## Al(N(CH3)2)(CH3)2 adsorbed on Mo(110)
detailed balance with unit sticking on rev-vdW-DF2 results
remark: this method missed its lab check on binding energies; some starts fell apart, so it may be short-lived
log10 of the desorption rate constant in s⁻¹ at 200 °C: -6.7
log10 of the desorption rate constant in s⁻¹ at 300 °C: -2.2
log10 of the desorption rate constant in s⁻¹ at 400 °C: 0.9